DFT (PBEsol) run on Ag3Sn (space group Pmmn), D0a structure, axes b < c < a, in shear on (001) along [010], other stresses relaxed finished: true shear stress (at 1.4% shear strain) = 0.48 GPa, true shear stress (at 3.5% shear strain) = 1.15 GPa, true shear stress (at 7% shear strain) = 2.08 GPa, true shear stress (at 8.8% shear strain) = 2.43 GPa, true shear stress (at 10.5% shear strain) = 2.65 GPa, true shear stress (at 12% shear strain) = 2.78 GPa
r2SCAN meta-GGA run on scandium(III) nitride (space group Fm-3m), in shear on (110) along [1-10], other stresses relaxed (remark: past the first instability in r2SCAN) finished: true shear stress (at 7% shear strain) = 10.2 GPa, true shear stress (at 10.5% shear strain) = 14.4 GPa, true shear stress (at 14% shear strain) = 17.8 GPa, true shear stress (at 17.5% shear strain) = 20.4 GPa, true shear stress (at 21% shear strain) = 22.0 GPa, true shear stress (at 24.5% shear strain) = 22.9 GPa
RPBE run on Mo5Si3 (space group I4/mcm), W5Si3-type structure, in shear on (010) along [001], other stresses relaxed finished: true shear stress (at 1.4% shear strain) = 1.44 GPa, true shear stress (at 3.5% shear strain) = 3.58 GPa, true shear stress (at 7% shear strain) = 6.98 GPa, true shear stress (at 10.5% shear strain) = 10.0 GPa, true shear stress (at 14% shear strain) = 12.6 GPa, true shear stress (at 17.5% shear strain) = 14.3 GPa
r2SCAN meta-GGA run on titanium diboride (space group P6/mmm), AlB2-type structure, in shear on (0001) along [2-1-10], other stresses relaxed finished: true shear stress (at 1.4% shear strain) = 3.72 GPa, true shear stress (at 3.5% shear strain) = 9.23 GPa, true shear stress (at 7% shear strain) = 18.0 GPa, true shear stress (at 10.5% shear strain) = 26.0 GPa, true shear stress (at 14% shear strain) = 32.7 GPa, true shear stress (at 17.5% shear strain) = 38.3 GPa
RPBE run on SiC (space group P63mc), 6H polytype, in shear on (0001) along [2-1-10], other stresses relaxed finished: true shear stress (at 21% shear strain) = 26.9 GPa, true shear stress (at 24.5% shear strain) = 29.0 GPa, true shear stress (at 28% shear strain) = 30.3 GPa, true shear stress (at 29.8% shear strain) = 30.5 GPa, true shear stress (at 30.6% shear strain) = 30.5 GPa
r2SCAN meta-GGA run on moly disilicide (space group P6_222), C40 structure, in shear on (0001) along [01-10], other stresses relaxed (remark: treated as a metal, though r2SCAN gives it a small gap) finished: true shear stress (at 1.4% shear strain) = 2.19 GPa, true shear stress (at 3.5% shear strain) = 5.46 GPa, true shear stress (at 7% shear strain) = 10.8 GPa, true shear stress (at 10.5% shear strain) = 15.9 GPa, true shear stress (at 14% shear strain) = 20.5 GPa, true shear stress (at 17.5% shear strain) = 24.5 GPa
DFT (PBEsol) run on PdSi (space group Pnma), MnP-type structure, axes b < a < c, in shear on (001) along [010], other stresses relaxed (remark: the structure may change to another form before the highest stress) finished: true shear stress (at 12.2% shear strain) = 7.08 GPa, true shear stress (at 14% shear strain) = 7.13 GPa
rev-vdW-DF2 run on tungsten(IV) sulfide (space group P6_3/mmc), 2H polytype, in shear on (10-10) along [-12-10], other stresses relaxed (remark: past the first instability in r2SCAN+rVV10) finished: true shear stress (at 14% shear strain) = 10.8 GPa, true shear stress (at 17.5% shear strain) = 12.0 GPa, true shear stress (at 21% shear strain) = 12.3 GPa, true shear stress (at 24.5% shear strain) = 11.9 GPa
DFT (PBEsol) run on Ru (space group P63/mmc), in shear on (10-11) along [-12-10], other stresses relaxed (remark: past the first instability in r2SCAN) finished: true shear stress (at 14% shear strain) = 24.1 GPa, true shear stress (at 17.5% shear strain) = 26.9 GPa, true shear stress (at 18.8% shear strain) = 27.2 GPa, true shear stress (at 21% shear strain) = 26.5 GPa, true shear stress (at 24.5% shear strain) = -4.73 GPa
DFT (PBEsol) run on AuSn (space group P6_3/mmc), NiAs-type structure, in shear on (0001) along [1-100], other stresses relaxed finished: true shear stress (at 15.8% shear strain) = 3.31 GPa, true shear stress (at 17.5% shear strain) = 3.10 GPa
RPBE run on BaF2 (space group Fm-3m), fluorite-type structure, in shear on (001) along [110], other stresses relaxed finished: true shear stress (at 21% shear strain) = 3.07 GPa, true shear stress (at 23.3% shear strain) = 3.11 GPa
DFT (PBEsol) run on niobium disilicide (space group P6_222), C40 structure, in shear on (0001) along [-12-10], other stresses relaxed finished: true shear stress (at 1.4% shear strain) = 1.93 GPa, true shear stress (at 3.5% shear strain) = 4.81 GPa, true shear stress (at 7% shear strain) = 9.50 GPa, true shear stress (at 10.5% shear strain) = 13.9 GPa, true shear stress (at 14% shear strain) = 17.7 GPa, true shear stress (at 17.5% shear strain) = 20.6 GPa
DFT (PBEsol) run on scandium trialuminide (space group Pm-3m), L12 structure, in shear on (110) along [001], other stresses relaxed finished: true shear stress (at 1.4% shear strain) = 1.13 GPa, true shear stress (at 3.5% shear strain) = 2.77 GPa, true shear stress (at 7% shear strain) = 5.29 GPa, true shear stress (at 10.5% shear strain) = 7.77 GPa, true shear stress (at 14% shear strain) = 10.1 GPa, true shear stress (at 17.5% shear strain) = 11.9 GPa
r2SCAN meta-GGA run on aluminium arsenide (space group F-43m), in shear on (110) along [001], other stresses relaxed finished: true shear stress (at 1.4% shear strain) = 0.83 GPa, true shear stress (at 3.5% shear strain) = 2.05 GPa, true shear stress (at 7% shear strain) = 4.10 GPa, true shear stress (at 10.5% shear strain) = 6.15 GPa, true shear stress (at 14% shear strain) = 8.22 GPa, true shear stress (at 17.5% shear strain) = 10.3 GPa
RPBE run on nickel monoaluminide (space group Pm-3m), in shear on (001) along [100], other stresses relaxed finished: true shear stress (at 1.4% shear strain) = 1.53 GPa, true shear stress (at 3.5% shear strain) = 3.83 GPa, true shear stress (at 7% shear strain) = 7.57 GPa, true shear stress (at 10.5% shear strain) = 11.0 GPa, true shear stress (at 14% shear strain) = 13.8 GPa, true shear stress (at 17.5% shear strain) = 16.1 GPa
r2SCAN meta-GGA run on ZnO (space group P63mc), wurtzite structure, under a constant hydrostatic pressure of 4 GPa, in shear on (0001) along [1-100], other stresses relaxed, stress and strain counted from the hydrostatic state finished: true shear stress (at 1.4% shear strain) = 0.50 GPa, true shear stress (at 3.5% shear strain) = 1.24 GPa, true shear stress (at 7% shear strain) = 2.42 GPa, true shear stress (at 10.5% shear strain) = 3.50 GPa, true shear stress (at 14% shear strain) = 4.48 GPa, true shear stress (at 17.5% shear strain) = 5.33 GPa
r2SCAN meta-GGA run on gallium(III) antimonide (space group F-43m), under a constant hydrostatic tension of 2 GPa, in shear on (111) along [11-2], other stresses relaxed, stress and strain counted from the hydrostatic state finished: true shear stress (at 42% shear strain) = 4.22 GPa, true shear stress (at 45.5% shear strain) = 4.16 GPa
DFT (PBEsol) run on Cu6Sn5 (space group C2/c), η′-phase structure, axes b < c < a, β = 98°, in shear on (100) along [010], other stresses relaxed finished: true shear stress (at 1.4% shear strain) = 0.57 GPa, true shear stress (at 3.5% shear strain) = 1.42 GPa, true shear stress (at 7% shear strain) = 2.83 GPa, true shear stress (at 10.5% shear strain) = 4.24 GPa, true shear stress (at 14% shear strain) = 5.49 GPa, true shear stress (at 17.5% shear strain) = 6.10 GPa
RPBE run on IrAl3 (space group P6_3/mmc), Na3As-type structure, in shear on (01-10) along [2-1-10], other stresses relaxed finished: true shear stress (at 19.2% shear strain) = 7.35 GPa
RPBE run on ZrAl3 (space group I4/mmm), D023 structure, in shear on (001) along [010], other stresses relaxed finished: true shear stress (at 1.4% shear strain) = 1.12 GPa, true shear stress (at 3.5% shear strain) = 2.79 GPa, true shear stress (at 7% shear strain) = 5.43 GPa, true shear stress (at 10.5% shear strain) = 7.73 GPa, true shear stress (at 14% shear strain) = 9.47 GPa, true shear stress (at 17.5% shear strain) = 10.7 GPa
r2SCAN meta-GGA run on gold dialuminide (space group Fm-3m), fluorite-type structure, in shear on (001) along [110], other stresses relaxed finished: true shear stress (at 1.4% shear strain) = 0.74 GPa, true shear stress (at 3.5% shear strain) = 1.83 GPa, true shear stress (at 7% shear strain) = 3.90 GPa, true shear stress (at 10.5% shear strain) = 6.00 GPa
r2SCAN meta-GGA run on rhodium aluminide (space group Pm-3m), in shear on (110) along [1-11], other stresses relaxed finished: true shear stress (at 21% shear strain) = 12.9 GPa, true shear stress (at 24.5% shear strain) = 13.8 GPa, true shear stress (at 28% shear strain) = 14.3 GPa, true shear stress (at 31.5% shear strain) = 13.9 GPa
DFT (PBEsol) run on ruthenium monosilicide (space group Pm-3m), in shear on (123) along [-1-11], other stresses relaxed (remark: past the first instability in r2SCAN) finished: true shear stress (at 17.5% shear strain) = 18.4 GPa, true shear stress (at 19.2% shear strain) = 18.5 GPa, true shear stress (at 21% shear strain) = 18.4 GPa, true shear stress (at 24.5% shear strain) = 17.7 GPa
RPBE run on yttrium sesquioxide (space group Ia-3), bixbyite-type structure, in shear on (011) along [100], other stresses relaxed finished: true shear stress (at 1.4% shear strain) = 0.94 GPa, true shear stress (at 3.5% shear strain) = 2.33 GPa, true shear stress (at 7% shear strain) = 4.61 GPa, true shear stress (at 10.5% shear strain) = 6.81 GPa, true shear stress (at 14% shear strain) = 8.87 GPa, true shear stress (at 17.5% shear strain) = 10.7 GPa